Formula, Space group, System, Theory, Remark, Result
solute carbon at the asymmetric (10 -6 -4 1)/(8 -6 -2 -9) interface between two hcp ruthenium grains misoriented by 70°, -, "lowest-energy configuration from the search, coverage 1.99 nm⁻²", r²SCAN, not checked against measurements; the solute changed the boundary's structure; a lower structure may exist, "mean E_seg per solute from the lowest-energy site in bulk Ru, negative if bound -1.58 eV"
pristine W(110), -, "reaction W(CO)6 → W(CO)5* + CO*, surface cell area 1.13 nm², p = 10 Pa", transition-state theory on rev-vdW-DF2//r2SCAN+rVV10, this method missed its lab check on sticking probabilities; a lower path may exist; other bonds change too, log10(k_−1/s⁻¹) for the reverse step at 250 °C 5.1; log10 of the reactive sticking probability at 250 °C 0.0
gaseous VCl3(NMe2)⁻, -, "triplet, anion of: trichloro(dimethylamido)vanadium", ωB97X-D3(BJ), -, maximum Hirshfeld Nα − Nβ on one Cl atom 0.06; spin population (Hirshfeld) on N(CH3)2 0.02
amorphous SiO2 with 4.1 OH per nm², -, "N atom (in C4H12NSi; bonded to 2 C and Si; accepting an H bond from O) of the adsorbed product of the step O-H* + SiMe2(NMe2)2 → O-SiMe2(NMe2)* + HNMe2, coverage 0.69 per nm²", HSE06 ΔSCF on r2SCAN+rVV10 geometries, "not checked against measurements; one small patch, and a learned potential made the glass; the surface is metastable, as it has a lower form; the product may have lower forms", N 1s XPS chemical shift vs. N bonded to 2 C and one Si in gas-phase BDMADMS 0.98 eV
Mo–ring bond cleavage in Mo(cyclo[CCHCHCHCHCH])(CO)3* on Mo(110) to give adsorbed Mo(CO)3 and adsorbed cyclo[CCHCHCHCHCH], -, -, rev-vdW-DF2, this method puts whole depositions too far uphill, ΔE_rxn (species adsorbed separately) -0.40 eV
Hf2 Si1, "I4/mcm, no. 140", native Hf interstitial, r²SCAN, another form has nearly the same energy, "ΔV_rel, 192-site supercell 26.5 Å³; nearest defect atom–Hf distance 2.42 Å"
SiBr2I2 adsorbed on Si-terminated C54-TiSi2(111), -, -, detailed balance with unit sticking on rev-vdW-DF2, this method missed its lab check on binding energies, log10(k_des/s⁻¹) at 200 °C 10.9; log10(k_des/s⁻¹) at 300 °C 12.0; log10(k_des/s⁻¹) at 400 °C 12.7
gas-phase reaction RhH(CO)4 + HCl → RhCl(CO)4 + H2, -, -, PW6B95-D3(BJ) on a saddle from the learned potential OrbMol-v2, not checked against measurements; DFT didn't confirm this saddle, Eel(TS) − ΣE_el(isolated reactants) for the singlet path 134.3 kJ/mol